Calculated properties

[r²SCAN+rVV10] slab model of the tetragonal Hf0.5Zr0.5O2 (001) surface (P42/nmc, free-standing, 6 cation layers), indexed on a 3.6 × 3.6 × 5.2 Å cell, Hf and Zr in alternate planes, at +1.5% biaxial strain, bare, held to its symmetry (remark: not checked against measurements; keeps its phase only while its symmetry is held): surface stress along the cell's 5.14 Å edge (positive if tensile) = 1.24 N/m, surface stress perpendicular to the cell's 5.14 Å edge (positive if tensile) = 1.36 N/m, magnitude of the shear surface stress along the cell's 5.14 Å edge = 6.04 N/m